{"compound": "initially clean (100) surface of ZrN after 2.4 N per nm² have each been replaced by 3 F", "system": "reaction N(surface) + 3/2 F2(g) → 3 F(surface) + 1/2 N2(g), periodic surface cell, 0.84 nm² in area", "method": "rev-vdW-DF2//r²SCAN+rVV10", "remark": "not checked against measurements", "mean ΔE_rxn from zero up to this coverage [eV]": -11.32}
{"compound": "initially bare diamond(100), with symmetric dimers (2×1), after adsorbing 7.9 HF per nm²", "system": "reaction HF(g) → HF(surface, split or whole), 1.01 nm² cell", "method": "HSE06//r²SCAN+rVV10", "remark": "r2SCAN+rVV10 missed its lab check on metals; r2SCAN+rVV10's magnetism here may be an artefact", "mean ΔE_rxn from zero up to this coverage [eV]": -3.15, "ΔEr averaged over the coverage interval starting at 4.0 nm⁻² and ending at this coverage [eV]": -3.10}
{"compound": "initially bare InP(110), after adsorbing 16.3 O per nm²", "system": "reaction 1/2 O2(g) → O(surface), 1.47 nm² cell", "method": "RPBE//r²SCAN+rVV10", "remark": "r2SCAN+rVV10 missed its lab check on metals; a rebuilt layer, which a real surface needn't reach", "mean ΔE_rxn from zero up to this coverage [eV]": -2.55, "ΔEr averaged over the coverage interval starting at 12.2 nm⁻² and ending at this coverage [eV]": -2.40}
{"compound": "β-Si3N4(10-10) after N → 3 Br substitution at 4.5 sites/nm² on the clean surface", "system": "reaction N(surface) + 3 HBr(g) → 3 Br(surface) + NH3(g), periodic surface cell, 1.32 nm² in area", "method": "r²SCAN+rVV10", "remark": "not checked against measurements; a rebuilt layer, which a real surface needn't reach", "mean ΔE_rxn from zero up to this coverage [eV]": -3.73, "ΔEr averaged over the coverage interval starting at 3.0 nm⁻² and ending at this coverage [eV]": -3.62}
{"compound": "aluminum (100) surface, bare before adsorption, with 6.3 × 10¹⁴ S atoms/cm² adsorbed", "system": "reaction 1/2 S2(g) → S(surface), periodic surface cell, 1.27 nm² in area", "method": "RPBE//r²SCAN+rVV10", "remark": "r2SCAN+rVV10 missed its lab check; a rebuilt layer, which a real surface needn't reach", "mean ΔE_rxn from zero up to this coverage [eV]": -2.17, "ΔEr averaged over the coverage interval starting at 3.1 nm⁻² and ending at this coverage [eV]": -2.14}
{"compound": "dimerized Ge(100)-(2×1) surface with one H per dimer atom, after 6.3 O/nm² are adsorbed", "system": "reaction O(g) → O(surface), periodic surface cell, 1.28 nm² in area", "method": "HSE06//r²SCAN+rVV10", "remark": "r2SCAN+rVV10 missed its lab check on metals; a rebuilt layer, which a real surface needn't reach", "mean ΔE_rxn from zero up to this coverage [eV]": -5.29}
{"compound": "GaN(10-10), with one OH on each top Ga and one H on each top N, after replacing 1.0 OH per nm² by Cl", "system": "reaction OH(surface) + HCl(g) → Cl(surface) + H2O(g), 0.99 nm² cell", "method": "RPBE//r²SCAN+rVV10", "remark": "not checked against measurements", "mean ΔE_rxn from zero up to this coverage [eV]": -0.45}
{"compound": "initially bare Rh(111), after adsorbing 24.1 H per nm²", "system": "reaction 1/2 H2(g) → H(surface), 0.75 nm² cell", "method": "rev-vdW-DF2//r²SCAN+rVV10", "remark": "r2SCAN+rVV10 missed its lab check; a rebuilt layer, which a real surface needn't reach; r2SCAN+rVV10's magnetism here may be an artefact", "mean ΔE_rxn from zero up to this coverage [eV]": -0.25, "ΔEr averaged over the coverage interval starting at 16.1 nm⁻² and ending at this coverage [eV]": 0.19}
{"compound": "AlN(10-10) surface carrying 13.0 adsorbed chlorine atoms per nm², with no adsorbates beforehand", "system": "reaction Cl(g) → Cl(surface), periodic surface cell, 0.93 nm² in area", "method": "rev-vdW-DF2//r²SCAN+rVV10", "remark": "not checked against measurements; a rebuilt layer, which a real surface needn't reach", "mean ΔE_rxn from zero up to this coverage [eV]": -2.69}
{"compound": "rearranged form of bare C54-TiSi2(001), after adsorbing 11.5 N per nm²", "system": "reaction N(g) → N(surface), periodic surface cell, 1.57 nm² in area", "method": "r²SCAN+rVV10", "remark": "not checked against measurements; a rebuilt layer, which a real surface needn't reach", "mean ΔE_rxn from zero up to this coverage [eV]": -6.50}
{"compound": "hydroxylated (0001) face of hexagonal-phase La2O3 in a rearranged configuration with OH, after adsorbing 6.7 molecules of HCl per square nanometer", "system": "reaction HCl(g) → HCl(surface, split or whole), periodic surface cell, 1.20 nm² in area", "method": "HSE06//r²SCAN+rVV10", "remark": "not checked against measurements; a rebuilt layer, which a real surface needn't reach", "ΔEr averaged over the coverage interval starting at 5.0 nm⁻² and ending at this coverage [eV]": -1.47}
{"compound": "I/Si(111), coverage 3.9 I nm⁻², adsorbed on the clean 2×2 adatom/rest-atom reconstruction", "system": "reaction I(g) → I(surface), periodic surface cell, 1.53 nm² in area", "method": "RPBE//r²SCAN+rVV10", "remark": "r2SCAN+rVV10 missed its lab check on metals; a rebuilt layer, which a real surface needn't reach", "mean ΔE_rxn from zero up to this coverage [eV]": -2.58}
{"compound": "initially bare tetragonal SrTiO3(001), TiO2-ended, after replacing 9.9 O per nm² by S", "system": "reaction O(surface) + 1/2 S2(g) → S(surface) + 1/2 O2(g), 1.21 nm² cell", "method": "r²SCAN+rVV10", "remark": "not checked against measurements; a rebuilt layer, which a real surface needn't reach", "mean ΔE_rxn from zero up to this coverage [eV]": 1.82}
{"compound": "gold (111) surface, bare before adsorption, with 3.4 × 10¹⁴ F atoms/cm² adsorbed", "system": "reaction 1/2 F2(g) → F(surface), periodic surface cell, 0.87 nm² in area", "method": "r²SCAN+rVV10", "remark": "this method missed its lab check", "mean ΔE_rxn from zero up to this coverage [eV]": -1.98, "ΔEr averaged over the coverage interval starting at 1.1 nm⁻² and ending at this coverage [eV]": -1.95}
{"compound": "initially bare W(110), after adsorbing 1.2 Br per nm²", "system": "reaction HBr(g) → Br(surface) + 1/2 H2(g), 0.85 nm² cell", "method": "r²SCAN+rVV10", "remark": "this method missed its lab check", "mean ΔE_rxn from zero up to this coverage [eV]": -2.38}
{"compound": "silver (100) surface, bare before adsorption, with 24.1 × 10¹⁴ O atoms/cm² adsorbed", "system": "reaction O(g) → O(surface), periodic surface cell, 1.33 nm² in area", "method": "rev-vdW-DF2//r²SCAN+rVV10", "remark": "r2SCAN+rVV10 missed its lab check; a rebuilt layer, which a real surface needn't reach; the slab may be too thin", "mean ΔE_rxn from zero up to this coverage [eV]": -3.48}
{"compound": "hydroxylated α-Al2O3(0001) with 15.3 × 10¹⁴ bridging OH cm⁻², after replacing 10.2 × 10¹⁴ OH cm⁻² by Br", "system": "reaction OH(surface) + 1/2 Br2(g) → Br(surface) + 1/2 O2(g) + 1/2 H2(g), periodic surface cell, 1.37 nm² in area", "method": "RPBE//r²SCAN+rVV10", "remark": "not checked against measurements; a rebuilt layer, which a real surface needn't reach", "mean ΔE_rxn from zero up to this coverage [eV]": 2.03}
{"compound": "reconstructed alpha-cristobalite SiO2(101) slab with NH2, 4.9 NH2 per nm² swapped for F", "system": "reaction NH2(surface) + HF(g) → F(surface) + NH3(g), periodic surface cell, 1.63 nm² in area", "method": "HSE06//r²SCAN+rVV10", "remark": "not checked against measurements; a rebuilt layer, which a real surface needn't reach; the surface is metastable, as it has a lower form", "mean ΔE_rxn from zero up to this coverage [eV]": -0.81, "ΔEr averaged over the coverage interval starting at 3.7 nm⁻² and ending at this coverage [eV]": -0.72}
{"compound": "initially clean m-ZrO2(001) after O → 2 F exchange at 8.4 O/nm² (rearranged structure)", "system": "reaction O(surface) + F2(g) → 2 F(surface) + 1/2 O2(g), periodic surface cell, 1.07 nm² in area", "method": "rev-vdW-DF2//r²SCAN+rVV10", "remark": "not checked against measurements; a rebuilt layer, which a real surface needn't reach", "mean ΔE_rxn from zero up to this coverage [eV]": -4.85}
{"compound": "Br-substituted bixbyite Y2O3(111) (initially bare, 4.6 O nm⁻² replaced, 2 Br for each)", "system": "reaction O(surface) + Br2(g) → 2 Br(surface) + 1/2 O2(g), periodic surface cell, 1.94 nm² in area", "method": "rev-vdW-DF2//r²SCAN+rVV10", "remark": "not checked against measurements; a rebuilt layer, which a real surface needn't reach", "mean ΔE_rxn from zero up to this coverage [eV]": -0.72}
{"compound": "initially bare Nb(110), after adsorbing 19.6 O per nm²", "system": "reaction H2O(g) → O(surface) + H2(g), 0.92 nm² cell", "method": "rev-vdW-DF2//r²SCAN+rVV10", "remark": "r2SCAN+rVV10 missed its lab check; a rebuilt layer, which a real surface needn't reach", "mean ΔE_rxn from zero up to this coverage [eV]": -2.17}
{"compound": "initially bare Ir(100), after adsorbing 10.2 I per nm²", "system": "reaction I(g) → I(surface), 1.18 nm² cell", "method": "r²SCAN+rVV10", "remark": "this method missed its lab check; a rebuilt layer, which a real surface needn't reach", "mean ΔE_rxn from zero up to this coverage [eV]": -2.59}
{"compound": "initially bare rutile TiO2(110), after replacing 2.6 O per nm² by S", "system": "reaction O(surface) + 1/2 S2(g) → S(surface) + 1/2 O2(g), periodic surface cell, 1.15 nm² in area", "method": "rev-vdW-DF2//r²SCAN+rVV10", "remark": "not checked against measurements; sensitive to the slab's thickness", "mean ΔE_rxn from zero up to this coverage [eV]": 2.27}
{"compound": "4H-SiC(000-1):H (one H per top C atom) following adsorption of 12.2 H per square nanometre", "system": "reaction H(g) → H(surface), periodic surface cell, 0.98 nm² in area", "method": "r²SCAN+rVV10", "remark": "this method missed its lab check on metals; a rebuilt layer, which a real surface needn't reach; on the hexagonally stacked one of this polytype's two terraces", "mean ΔE_rxn from zero up to this coverage [eV]": -2.25}